Within hybrid DFT (HSE06), a two-dimensional crystal of MnS₂ (R3̄m) (layer count 1) is found to have a maximum atom-resolved spin moment of 3.421 μ_B.
Within DFT (LDA), a neutral indium-site vacancy (site 1 of 2) in In₂Ga₃P₄Sb (P1) (calculated in a cell of 30 atoms) is found to have a maximum atom-resolved spin moment of 0.645 μ_B.
Within LDA+U, Rb2OsF2Br4 (C2/m) is found to have a maximum atom-resolved spin moment of 1.404 μ_B.
Within PBEsol+SOC, BaMnWO6 (P312) is found to have a maximum atom-resolved spin moment of 2.702 μ_B and a max. abs. orbital moment on a single atom of 0.024 μ_B.
Within hybrid DFT (HSE06), the (0001) CmCl₃ surface (P6₃/m) (t_film = 4.1 Å) is found to have a maximum atom-resolved spin moment of 6.771 μ_B.
Within rVV10, a two-dimensional crystal of PbMn₂Br₆ (C2/m) (2-layer-thick film) is found to have a maximum atom-resolved spin moment of 4.521 μ_B.
RbNiBr₃ (P6₃/mmc) was studied in PBEsol+SOC (remark: not the ground state), where its maximum atom-resolved spin moment equals 1.361 μ_B and its max. abs. orbital moment on a single atom equals 0.103 μ_B.
Within DFT (r2SCAN), Cs3MnI5 (I4/mcm) is found to have a maximum atom-resolved spin moment of 4.519 μ_B.
Within HSEsol, substitutional germanium on the chromium site in L12-ordered CrPt₃ (on 1 of 8 sublattice sites) is found to have a maximum atom-resolved spin moment of 3.371 μ_B.
Within hybrid DFT (HSE06), Bi substituting for S in Na2HSI (P-1) (1 in 6) (remark: doubtful: the result may have an error that comes from the set-up or the analysis) is found to have a maximum atom-resolved spin moment of 0.057 μ_B.
SrCaNi₄F₁₂ (C2/m) was studied in LDA+U, where its maximum atom-resolved spin moment equals 1.730 μ_B.
Within DFT (PBEsol), substitutional cobalt on the aluminum site (site 1 of 2) in Sc₉Al₃O₂ (P3̄m1) (16.7% Co doping) (remark: doubtful) is found to have a maximum atom-resolved spin moment of 0.607 μ_B.
Within r²SCAN+D3(BJ)-ATM, the (112̄0) V₃PO₇ surface (R3m) (t_film = 12.0 Å) is found to have a maximum atom-resolved spin moment of 1.654 μ_B.
Within DFT (PBEsol), CaCoF₅ (C2/c) (remark: not the ground state) is found to have a maximum atom-resolved spin moment of 3.046 μ_B.
BaCo₂P₂O₈ (R3̄) was studied in PBEsol+U, where its maximum atom-resolved spin moment equals 2.706 μ_B.
A two-dimensional crystal of Ca₂MnI₆ was studied in r²SCAN+rVV10, where its maximum atom-resolved spin moment equals 4.656 μ_B.
MgNi₂O₄ (I4₁/amd) was studied in TASK, where its maximum atom-resolved spin moment equals 0.857 μ_B.
The (11-20) surface of CsReCl6 (R-3) (4.7 Å film) was studied in hybrid DFT (HSE06), where its maximum atom-resolved spin moment equals 1.383 μ_B.
the (0 1 0) HfVO₄ surface (P2/c) (t_film = 10.2 Å) was studied in DFT (r2SCAN), where its maximum atom-resolved spin moment equals 0.881 μ_B.
A neutral F vacancy in Rb2NaRuF6 (Fm-3m) (30-atom cell) was studied in DFT (PBEsol) (remark: doubtful), where its maximum atom-resolved spin moment equals 1.349 μ_B.
Within r²SCAN+rVV10, substitutional fluorine on the oxygen site in a sheet of NiO₂ (on 1 of 24 sublattice sites) (remark: doubtful: differences from other cells or methods may come from unequal k-meshes, smearings or other settings) is found to have a maximum atom-resolved spin moment of 0.352 μ_B.
Within hybrid DFT (HSE06), the (010) surface of NdY3S6 (P21/m) (5.9 Å film) is found to have a maximum atom-resolved spin moment of 2.851 μ_B.
Within HSE12, the (1 0 0) CsCaMnCl₆ surface (C2) (t_film = 10.4 Å) is found to have a maximum atom-resolved spin moment of 3.899 μ_B.
Within hybrid DFT (HSE06), the (0 1 0) TlNi₃O₆ surface (C2/m) (t_film = 16.9 Å) is found to have a maximum atom-resolved spin moment of 0.871 μ_B.